HSE06 run on near-interface H-decorated N_C defect in the polar-face SiO2/4H-SiC stack, 4H-SiC(0001) Si-face/SiO2, interface no. 1, 3.9 Å on the semiconductor side (remark: one site in one model; shallow levels aren't counted; the passivant doesn't stay bonded at the defect; its depth differs with its charge) finished: stable charge state q at EF = EV (4H-SiC) = 2 e, most stable charge state when EF lies at the CBM of 4H-SiC = 0.00 e